DFT results

VSe2 (Pbca), on the lattice of HfSe2 by DFT-r2SCAN => near-Fermi-level density of states (DOS, window half-width ≈ 0.4 eV) 0.510 states/eV per atom, near-EF spin polarization 74.02 %, largest local spin magnetic moment μ_spin 1.731 μ_B
SmNi2P2 (Fmmm) by DFT-HSE06 => near-Fermi-level density of states (DOS, window half-width ≈ 0.4 eV) 0.313 states/eV per atom, largest local spin magnetic moment μ_spin 5.145 μ_B
Ti2TaMoNb2C6 (C2), ε_biax = -1.5% in the (001) plane, all other strains zero by r2SCAN+rVV10+SOC => near-Fermi-level density of states (DOS, window half-width ≈ 0.4 eV) 0.312 states/eV per atom, E_strained − E_unstrained 11.62 meV per atom, avg. in-plane stress (+ = tension) -12.07 GPa
CoPt5Cu6 (P-62m) by DFT-PBEsol => near-Fermi-level density of states (DOS, window half-width ≈ 0.4 eV) 0.708 states/eV per atom, near-EF spin polarization -30.45 %, modulus of rigidity (Hill average) 75.93 GPa, polycrystalline Young's modulus (Hill) 204.2 GPa, maximum zone-centre phonon frequency ω_max of the modelled cell 247.4 1/cm, largest local spin magnetic moment μ_spin 1.646 μ_B
AgAu2In (P4/mmm) by DFT-r2SCAN => near-Fermi-level density of states (DOS, window half-width ≈ 0.4 eV) 0.265 states/eV per atom, maximum zone-centre phonon frequency ω_max of the modelled cell 147.0 1/cm
NiAu3In8 (Pm-3m) by DFT-r2SCAN => near-Fermi-level density of states (DOS, window half-width ≈ 0.4 eV) 0.350 states/eV per atom, maximum zone-centre phonon frequency ω_max of the modelled cell 185.6 1/cm
TaNb2Hg6In3 (Cmmm), fixed TaNb2Au6In3 cell by optB88-vdW => near-Fermi-level density of states (DOS, window half-width ≈ 0.4 eV) 0.631 states/eV per atom
Ta2Nb4Mo3W3 (I4/mmm) by DFT-r2SCAN => near-Fermi-level density of states (DOS, window half-width ≈ 0.4 eV) 0.729 states/eV per atom, maximum zone-centre phonon frequency ω_max of the modelled cell 249.0 1/cm, ΔE_mix vs. P4/mmm TaNb2Mo3 and P4/mmm TaNb2W3 0.702 meV per atom
NbV2Fe3Ir3Ni3 (P-1) by DFT-r2SCAN (remark: doubtful) => near-Fermi-level density of states (DOS, window half-width ≈ 0.4 eV) 0.491 states/eV per atom, near-EF spin polarization -54.56 %, maximum zone-centre phonon frequency ω_max of the modelled cell 268.5 1/cm, largest local spin magnetic moment μ_spin 2.795 μ_B, ΔE_mix vs. Pmmm VFeIrNi and Pmmm NbFeIrNi 6.681 meV per atom
Pt2PdAl (P4/mbm) by DFT-r2SCAN => near-Fermi-level density of states (DOS, window half-width ≈ 0.4 eV) 0.572 states/eV per atom
NbWMo2Si8 (P4/mmm) by MS0 => near-Fermi-level density of states (DOS, window half-width ≈ 0.4 eV) 0.188 states/eV per atom
Fe2PdPtNi4B4 (Amm2) by DFT-PBEsol => near-Fermi-level density of states (DOS, window half-width ≈ 0.4 eV) 0.775 states/eV per atom, near-EF spin polarization -25.55 %, maximum zone-centre phonon frequency ω_max of the modelled cell 562.9 1/cm, largest local spin magnetic moment μ_spin 1.874 μ_B, ΔE_mix vs. Fmm2 FePdNi2B2 and Fmm2 FePtNi2B2 -0.412 meV per atom
ZrScAg2Ga2 (C2/m) by DFT (LDA) => near-Fermi-level density of states (DOS, window half-width ≈ 0.4 eV) 0.697 states/eV per atom
Zr5MoN6 (P-3m1) by r2SCAN+rVV10 => near-Fermi-level density of states (DOS, window half-width ≈ 0.4 eV) 0.428 states/eV per atom
Hf3ZrSe5Te3 (P3m1) by rev-vdW-DF2 => near-Fermi-level density of states (DOS, window half-width ≈ 0.4 eV) 0.230 states/eV per atom
AlNb2Mo2W (Cm) by DFT-PBEsol => near-Fermi-level density of states (DOS, window half-width ≈ 0.4 eV) 0.798 states/eV per atom, modulus of rigidity (Hill average) 73.47 GPa, polycrystalline Young's modulus (Hill) 198.2 GPa, maximum zone-centre phonon frequency ω_max of the modelled cell 337.6 1/cm, ΔE_mix vs. Cmmm AlNb2Mo3 and Cmmm AlNb2W3 4.920 meV per atom, VRH Poisson's ratio 0.349
Co3PtSi8 (Pm-3m) by AM05 => near-Fermi-level density of states (DOS, window half-width ≈ 0.4 eV) 0.309 states/eV per atom
TaNb3V4Al4 (Pmm2) by DFT-r2SCAN => near-Fermi-level density of states (DOS, window half-width ≈ 0.4 eV) 0.811 states/eV per atom, maximum zone-centre phonon frequency ω_max of the modelled cell 518.6 1/cm, ΔE_mix vs. Imma TaVAl and Imma NbVAl 0.920 meV per atom
Ti6TaSiC4 (P-6m2) by HSE12s => near-Fermi-level density of states (DOS, window half-width ≈ 0.4 eV) 0.377 states/eV per atom
NiPtSi4 (P4/mmm) by DFT-PBEsol => near-Fermi-level density of states (DOS, window half-width ≈ 0.4 eV) 0.297 states/eV per atom, maximum zone-centre phonon frequency ω_max of the modelled cell 422.1 1/cm, ΔE_mix vs. Fm-3m NiSi2 and Fm-3m PtSi2 27.57 meV per atom
Hf3WSe5Te3 (P3m1) by r2SCAN+rVV10 => near-Fermi-level density of states (DOS, window half-width ≈ 0.4 eV) 0.283 states/eV per atom
MgLaY (I4mm), +2.25% [110]/[001] shear strain by rVV10 => near-Fermi-level density of states (DOS, window half-width ≈ 0.4 eV) 1.243 states/eV per atom
Zr3Mo (Imma) by DFT-r2SCAN (remark: doubtful: the average over energy may be far from the value at the Fermi level itself, and can even change the other way) => near-Fermi-level density of states (DOS, window half-width ≈ 0.4 eV) 1.151 states/eV per atom
CoPd3Ni8 (C2/m) by DFT-HSE06 => near-Fermi-level density of states (DOS, window half-width ≈ 0.4 eV) 0.227 states/eV per atom, near-EF spin polarization -5.63 %, largest local spin magnetic moment μ_spin 2.287 μ_B
CuPb2As3 (Cc), (010) biaxial strain, ε = +1.5% by r2SCAN+SOC => near-Fermi-level density of states (DOS, window half-width ≈ 0.4 eV) 0.229 states/eV per atom
ZrScRh10 (C2/m) by HISS => near-Fermi-level density of states (DOS, window half-width ≈ 0.4 eV) 0.654 states/eV per atom
Cd5Sn3Se8 (R-3m) by DFT-PBEsol => near-Fermi-level density of states (DOS, window half-width ≈ 0.4 eV) 0.152 states/eV per atom
MoNb2AlC2 (P3m1) by HSEsol => near-Fermi-level density of states (DOS, window half-width ≈ 0.4 eV) 0.347 states/eV per atom
L10 NiPd (P4/mmm) by DFT (LDA) (remark: doubtful: the run may have ended in a false, metastable or unconverged electronic or spin state) => near-Fermi-level density of states (DOS, window half-width ≈ 0.4 eV) 1.875 states/eV per atom, largest local spin magnetic moment μ_spin 0.000 μ_B
MnOs2Al3 (Cmmm), fixed MnFe2Al3 cell by HISS => near-Fermi-level density of states (DOS, window half-width ≈ 0.4 eV) 0.269 states/eV per atom, largest local spin magnetic moment μ_spin 3.886 μ_B
Ca4Rh2NiPdZn2 (Cm) by DFT-HSE06 => near-Fermi-level density of states (DOS, window half-width ≈ 0.4 eV) 0.324 states/eV per atom, ΔE_mix vs. Imm2 Ca2RhPdZn and Imm2 Ca2RhNiZn 3.249 meV per atom
Hf4Nb4NiPd3 (I4mm) by DFT-PBEsol => near-Fermi-level density of states (DOS, window half-width ≈ 0.4 eV) 0.778 states/eV per atom, modulus of rigidity (Hill average) 57.25 GPa, polycrystalline Young's modulus (Hill) 153.5 GPa, ΔE_mix vs. P4/nmm HfNbPd and P4/nmm HfNbNi 8.478 meV per atom, VRH Poisson's ratio 0.340, longitudinal acoustic velocity (polycrystalline average) 4.498 km s⁻¹